the aqueous species Ag(NO$_{3}$)$_{2}$(H$_{2}$O)$_{2}$⁻ (roughly seesaw, singlet, ligand bound by 2 O; ligand, in any protonation state: nitrate) was studied in B3LYP-D4/C-PCM with no outer waters, where its O–H bond length of the H with the most positive partial charge equals 0.970 Å, its zero-point energy (ZPE) equals 208.3 kJ mol⁻¹ and its ligancy of Ag equals 4.
the first transition state for wet F⁻ etching of the Si-N bond in SiF$_{3}$-NHSiH$_{3}$, a cluster model of Si3N4, in water (4 further explicit waters, etchant at 1 mol/L, associative path; at this point: Si-F forms) was studied in ωB97M-V/SMD//B3LYP-D4, where its Wiberg index of the scissile Si–N bond to the leaving group equals 0.87, its q$_{IAO}$(central Si) equals 2.07 e and its charge of the departing N atom in the intrinsic atomic orbital basis equals -1.22 e.
The reaction O-H* + O-SnCl3* → (O)2SnCl2* + HCl (later ligand exchange; following O-H* + SnCl4 → O-SnCl3* + HCl; the grafted Sn is bonded to one O and one OH of the surface) on hydroxylated rutile-SnO$_{2}$(110) carrying 4.7 terminal OH nm⁻² and 4.7 bridging OH nm⁻² (surface supercell of 1.29 nm²) was studied in r2SCAN+rVV10 (remark: sensitive to the slab's thickness), where its ZPE correction to the barrier equals -0.13 eV and its change in the reaction energy on including ZPE, with the products fully separated equals -0.14 eV.
the reaction N(CH3)2* → CH3NCH2* + H* on Mo/Si-terminated tetragonal MoSi2(110) was studied in RPBE//rev-vdW-DF2, where its activation energy from the adsorbed reactant equals 1.00 eV.
Within DFT (LDA), wurtzite-type ZnO containing Zr at 4.17% of cation sites and charge-balancing cation vacancies at 4.17% of cation sites (zero stress, one Zn$_{44}$Zr$_{2}$O$_{48}$ special quasirandom structure (SQS)) (remark: the same calculation in r2SCAN+rVV10 missed its lab check) is found to have a basal-plane high-frequency permittivity ε$_{∞}$,11, 3 ∥ c of 4.85 and an electronic contribution-only relative permittivity ε$_{∞}$,33, 3 ∥ c of 4.92.
An O atom (neighbours Ga at 1.88 Å (which has 5 O), Ga at 1.97 Å (5 O), In at 2.14 Å (6 O), In at 2.26 Å (6 O)) in amorphous In-Ga-Zn oxide (In:Ga:Zn = 2:3:1) (defect-free, quenched sample 3, 1 eV broadening, energy scale calibrated to ZnO's measured peak) was studied in r2SCAN with half a core hole (remark: such values missed their lab check; a learned potential made the glass), where its leading-edge position of the O K-edge XAS at σ$_{abs}$ = 0.25 Mb equals 532.53 eV, its centroid energy of the O K-edge absorption spectrum between 528 and 548 eV equals 539.48 eV, its O K-edge NEXAFS peak position (1st of 4) equals 534.9 eV, its O K-edge XAS peak position (peak 2 of 4) equals 537.9 eV, its O K-edge XANES peak position (peak 3 of 4) equals 541.9 eV and its oxygen K-edge absorption peak energy (4th of 4 peaks) equals 547.4 eV.
Within binary-encounter-Bethe (BEB) theory on G0W0 levels//ωB97X-D3(BJ), gaseous MoMe(CO) (name: carbonyl(methyl)molybdenum) (remark: not checked against measurements) is found to have a σ$_{max}$ (total electron-impact ionization) of 13.2 Å² and an E(σ$_{max}$) for electron-impact ionization of 70 eV.
Within r2SCAN+rVV10, one O atom on a free-standing trigonal-prismatic (1H) MoS$_{2}$ monolayer with one missing S in each face at the closest possible spacing (translocation transition state) (remark: bonds of the sheet break open) is found to have a total spin magnetic moment of 2 μB.
Within binary-encounter-Bethe (BEB) theory on G0W0 levels//ωB97X-D3(BJ), gaseous BFCl2 (name: dichlorofluoroborane) (remark: not checked against measurements) is found to have a total electron impact ionisation cross-section at 200 eV of 7.06 Å², a total electron impact ionisation cross-section at 500 eV of 4.22 Å² and a total electron impact ionisation cross-section at 1000 eV of 2.57 Å².
Within DD-PBE0 on r2SCAN geometries, an extra Ga atom in amorphous Y2O3 (charge 0, mean over cells' lowest sites) (remark: not checked against measurements; a learned potential made the glass; the glass settled further in some cells) is found to have an incorporation energy relative to an isolated Ga atom of -1.00 eV.
Within DD-RSH-CAM, the point defect Re$_\text{Ta}$ in LiNbO3-type lithium metatantalate (remark: this charge state isn't settled) is found to have a shortest Re–O separation, defect charge +2 of 1.77 Å, a distance of the Re atom from the lattice site, charge +2 of 0.03 Å, a shortest Re–O separation, defect charge +1 of 1.77 Å, a distance of the Re atom from the lattice site, charge +1 of 0.04 Å, a shortest Re–O separation, defect charge 0 of 1.87 Å and a distance of the Re atom from the lattice site, charge 0 of 0.06 Å.
Within LAK ΔSCF on r2SCAN geometries, an O atom (neighbours Ga at 1.91 Å (which has 4 O), Ga at 1.94 Å (4 O), Zn at 2.04 Å (4 O), In at 2.28 Å (5 O); 3.13 Å from the defect) at an O vacancy holding one H (charge +1; as H on metal; the missing O was bonded to 2 In and 2 Zn; nearest metals In at 1.9 Å, Zn at 2.0 Å, Zn at 2.2 Å, In at 3.0 Å and Ga at 3.0 Å) in amorphous In-Ga-Zn-O (In:Ga:Zn = 1:1:4) (remark: not checked against measurements; a learned potential made the glass; without the cell's charged background, about 0.2 eV higher per unit of positive charge) is found to have a ΔE$_{B}$(O 1s) with respect to the pristine-film O average of 0.82 eV.
LuCu$_{2}$ (Imma, #74) was studied in r2SCAN+SOC + Boltzmann transport (remark: the same calculation in r2SCAN missed its lab check), where its phonon-limited electrical resistivity along a at 673 K equals 31.3 μΩ·cm, its b-axis phonon-limited resistivity at 673 K equals 51.3 μΩ·cm, its ρ$_{ph}$ along the c axis at 673 K equals 66.6 μΩ·cm and its ρ$_{ph}$,avg at 673 K (average over directions) equals 45.1 μΩ·cm.
Within r2SCAN+rVV10, one F atom on free-standing graphene with a single C vacancy whose 3 rim atoms are replaced by N (translocation transition state) is found to have a highest harmonic normal-mode frequency of the guest with all host atoms fixed of 853 cm^-1, a 2nd highest harmonic vibrational frequency of the guest (sheet fixed) of 354 cm^-1 and a guest-only harmonic frequency, 3rd highest mode (sheet fixed, imaginary shown negative) of -232 cm^-1.
Within r2SCAN+rVV10, the band of the antisymmetric deformation of CH3 bonded to Si (mixed with the antisymmetric deformation of CH3 bonded to N; 7 modes per cell) at the reacting site after the step SiMe3(NMe2) → SiMe3* + NMe2* on InP(110), clean surface (simulation cell of 1.5 nm²) (remark: the product may have lower forms) is found to have a lower end of the band's harmonic frequency range of 1419 cm^-1 and a highest harmonic frequency in the band of 1453 cm^-1.
Si on Hf's site next to Y on Hf's site in HfSiO4 (I41/amd) (charge -2, spin 1/2, about C1 symmetry, nucleus: O with 1 Si at 1.60 Å and 1 Hf at 2.13 Å, 2.48 Å from the atom with the most spin) was studied in PBEsol on HSE06 geometries, where its Fermi contact hyperfine coupling a$_{iso}$ of ¹⁷O equals -73.5 MHz, its anisotropic ¹⁷O hyperfine coupling constant b (A∥ = a + 2b) equals -6.56 MHz, its e²qQ/h for ¹⁷O equals -2.31 MHz and its Voronoi spin population of the atom equals 0.059 electrons.
Within TASK on r2SCAN geometries, diamond (Fd-3m) with 0.781% of the C atoms replaced by As (1.4×10²¹ cm⁻³) (non-SOC calculation, ordered array of neutral impurities, host at its undoped r2SCAN lattice constants) (remark: not checked against measurements) is found to have an Ω$_{cell}$ × rms electron–dopant matrix element M$_{kk}$′ for k and k′ 0.88 Å⁻¹ apart at 0.00 eV from the band edge of 49 eV Å³.
Within LAK on r2SCAN geometries, an O atom (bonded to 3 Ga; 3.66 Å from the defect) at interstitial H (charge -1; as a hydroxyl; nearest metals Ga at 2.4 Å, In at 2.6 Å, Ga at 2.7 Å, Ga at 2.9 Å and Ga at 2.9 Å) in amorphous InGaO_x (In/Ga = 1/5) (remark: such values missed their lab check; a learned potential made the glass; metals trap two of the electrons, and in HSE06 such forms are almost never as stable as charge +1) is found to have a NQCC C_Q for ¹⁷O of 4.22 MHz.
Within DFT (r2SCAN), the point defect Co$_\text{Ga}$ in Ga$_{7}$AlAs$_{8}$ (F$\bar{4}$3m, #216) (ordered alloy, Wyckoff position 4a, coordinated by 4 As at an average distance of 2.46 Å) is found to have a shortest Co–As separation, defect charge 0 of 2.34 Å, a distance of the Co atom from the lattice site, charge 0 of 0.04 Å, a shortest Co–As separation, defect charge -1 of 2.37 Å and a distance of the Co atom from the lattice site, charge -1 of 0.04 Å.
(001)-oriented polar orthorhombic Hf$_{0.5}$Zr$_{0.5}$O$_{2}$ (space group Pca2_1) between short-circuited (110)-oriented molybdenum electrodes (8 cation planes thick, ordered alloy, bcc Mo strained to fit the film, abrupt single-domain model, polarization counted from cubic fluorite, polarized from bottom to top, with one added O atom in the bottom electrode, one per 79 Å², neutral cell) was studied in PBEsol on r2SCAN+rVV10 geometries (remark: not checked against measurements), where its defect formation energy of the additional O, from O$_{2}$ at 0 K, without corrections equals -1.87 eV.
SiH$_{3}$CH$_{3}$ adsorbed on the Si-terminated NbSi$_{2}$(10$\bar{1}$2) surface pre-covered by 5.2 I nm⁻² (A = 1.53 nm²) was studied in rev-vdW-DF2 (remark: this method missed its lab check on clean surfaces; the surface itself rearranges; an adsorbed state may be short-lived; it binds differently on the clean surface), where its coverage-induced change in adsorption energy from the clean surface (positive if weaker) equals 0.44 eV.
the reaction Al(C2H5)3Cl* + RuCl3* → Al(C2H5)2Cl* + Ru(C2H5)Cl3* on Al/Ru-terminated RuAl(110) was studied in harmonic transition-state theory on optB88-vdW//rev-vdW-DF2 (remark: the same calculation in rev-vdW-DF2 missed its lab check on barriers; the barrier may be far too high, as the path may not begin at the reactant's lowest pose; no saddle, as the path falls straight to the products), where its 300 °C reverse rate constant per site at unit coverages, log10(k/s⁻¹) equals -2.6.
Within r2SCAN+rVV10, the 6-cation-layer free-standing (100) slab of α-PbO$_{2}$-structured TiO$_{2}$ (Pbcn) (Miller indices referred to a 4.5 × 5.5 × 4.9 Å cell, 1 HF adsorbed per 27 Å² surface cell on each side) (remark: not checked against measurements) is found to have a surface energy γ (mean of both faces, relative to the crystal and free HF at 0 K) of 0.47 J/m2 and a binding energy per adsorbed HF relative to the pristine film (negative for favorable binding) of -2.101 eV.
Within r2SCAN + Landauer transport, the Σ83 (119)[1-10] symmetric tilt grain boundary in rock-salt TiC (remark: this method missed its lab check on pure metals' clean boundaries; a lower structure may exist) is found to have a specific resistance of 8.12 fΩ m², a mean electron reflection probability of 71.4 % and a G/A (Landauer) of 0.08788 ×10¹⁵ S/m².